First-principles data

1. wurtzite aluminum nitride, Al-site Ag (Ag_{Al}), charge 0, spin 1, about C1 symmetry, nucleus: Al with 4 N at 1.88 to 1.90 Å, 4.59 Å from the atom with the most spin: HSE06 (remark: the isotropic part lacks core polarization) ²⁷Al Fermi contact coupling A_iso -7.48 MHz, ²⁷Al anisotropic hyperfine constant b (A∥ = a + 2b) 0.35 MHz
2. alpha-alumina, Hf–F defect pair (Hf_{Al}–F_{O}), charge -1, spin 1/2, about C1 symmetry, nucleus: Al with 5 O at 1.81 to 2.05 Å, 2.68 Å from the atom with the most spin: r2SCAN on HSE06 geometries (remark: the isotropic part lacks core polarization) ²⁷Al Fermi contact coupling A_iso 248 MHz, ²⁷Al anisotropic hyperfine constant b (A∥ = a + 2b) 15.5 MHz